With r²SCAN ΔSCF on r²SCAN+rVV10 geometries, we obtain for a W atom (in C12H30N4W; bonded to 4 N, and to N of the surface) of reacted W(NtBu)2(NMe2)2 (split into C10H24N3W (on N and Ta) and C2H6N (on Ta)) on clean cubic TaN(100) in a distorted geometry (surface coverage 0.65 nm⁻²) (remark: not checked against measurements; the thin slab distorts; the surface is metastable, as it has a lower form; the slab is probably too thin, so it may be 0.4 eV off; other products may be lower; less sure for a transition metal in a compound) a core-level W 4f7/2 binding-energy shift (relative to W bonded to 4 N in gaseous W(NtBu)2(NMe2)2, after adding the adsorbate-free surface's work function) of -2.33 eV, an initial-state part of the W 4f7/2 shift (relative to W bonded to 4 N in gaseous W(NtBu)2(NMe2)2, after adding the adsorbate-free surface's work function) of 0.28 eV and a final-state (screening) part of the W 4f7/2 shift (relative to W bonded to 4 N in gaseous W(NtBu)2(NMe2)2, after adding the adsorbate-free surface's work function) of -2.61 eV. Calculations on a W atom (bonded to 4 N, and to Ni of the surface) of intact adsorbed W(NtBu)2(NMe2)2 on bare NiSi(010), in the setting Pnma, whose b is the shortest axis (coverage 0.44 per nm²) with RPBE ΔSCF on r²SCAN+rVV10 geometries (remark: not checked against measurements; the thin slab distorts; the surface is metastable, as it has a lower form; partly dissociated, with a bond stretched by over 18%; less sure for a transition metal in a compound) yield a core-level W 4f7/2 binding-energy shift (relative to W bonded to 4 N in gaseous W(NtBu)2(NMe2)2, after adding the adsorbate-free surface's work function) of -0.92 eV. With r²SCAN ΔSCF on r²SCAN+rVV10 geometries, we obtain for a W atom (in Cl4W; bonded to 4 Cl, and to 4 Co of the surface) of the adsorbed product of the step WCl5 → WCl4* + Cl* on bare (0001)-oriented cobalt surface (surface coverage 1.19 nm⁻²) (remark: not checked against measurements; the program warned about the relaxation's electronic state; the product may have lower forms; about the mean of a spin-split line; may include a change of magnetic state; less sure for a transition metal in a compound) a core-level W 4f7/2 binding-energy shift (relative to W bonded to 6 F in gaseous WF6, after adding the adsorbate-free surface's work function) of -8.88 eV and a final-state (screening) part of the W 4f7/2 shift (relative to W bonded to 6 F in gaseous WF6, after adding the adsorbate-free surface's work function) of -4.62 eV. Calculations on a W atom (in F5W; bonded to 5 F, and to O of the surface) of reacted WF6 (split into F5OW (with O from the slab, with no bond to the surface) and F (on Mg)) on hydroxylated MgO(111) substrate with 13.1 × 10¹⁴ bridging OH groups/cm² (surface coverage 1.09 nm⁻²) with HSE06 ΔSCF on r²SCAN+rVV10 geometries (remark: not checked against measurements; other products may be lower; less sure, as electrons probably drifted into a level that the hole pulls down; less sure for a transition metal in a compound) yield a core-level W 4f7/2 binding-energy shift (relative to W bonded to 6 F in gaseous WF6) of -6.19 eV.